Computed values

When a surface W atom (bonded to 10 W, and to Si of the adsorbate; level with the adsorbate-free surface's top heavy atom; one of 2 alike) beside the adsorbed product of the step SiH2* → SiH* + H* (earlier: SiH4 dissociates at its bond to H, then the fragment gives H to the face) on clean W(110) surface (coverage 0.88 per nm²) is calculated with PBEsol ΔSCF on r²SCAN+rVV10 geometries (remark: its lab check passed, but had no case like this; the product may have lower forms), the W 4f7/2 BE (vs. EF, one-point calibration to experiment) is 31.05 eV and the XPS chemical shift of W 4f7/2 from the substrate component is -0.34 eV.